| compound | case | method | remark | loss of infrared intensity per cell, expressed as that of a single line of equal height [km/mol] |
|---|---|---|---|---|
| α-cristobalite SiO2(101) with 4.9 single silanols per nm² | loss peak (mostly the antisymmetric Si-O stretch of O bonded to two Si) in the infrared difference spectrum (after less before, reacting groups only, field normal to the surface, 20 cm-1 line width) of the step O-SiMe3* + AlMe3 → O-AlMe2* + SiMe4 (earlier: SiMe3(NMe2) binds at O-H and loses NMe2 as HNMe2), 1.6 nm² cell | r²SCAN+rVV10 | not checked against measurements; the product may have lower forms | 200 |